Computed values

Calculations on methyl alcohol adsorbed on an uncovered ruthenium (10-10) surface (undissociated, 1.09 molecules/nm²) with rev-vdW-DF2 yield a shortest adsorbate–surface O–Ru distance of 2.22 Å.